- LiAgNi<sub>2</sub>F<sub>6</sub> [Immm, orthorhombic]: GGA-PBEsol density 5.20 g/cm³
- As<sub>8</sub>P<sub>8</sub>Te<sub>4</sub> [P-1, triclinic]: r²SCAN volume 29.8 Å³ per atom
- RbSc<sub>2</sub>F<sub>7</sub> [Cmmm, orthorhombic]: r2SCAN+rVV10 formation energy -4.10 eV per atom
- TaCo<sub>2</sub>IrH [P4/mmm, tetragonal]: r²SCAN formation energy -0.21 eV per atom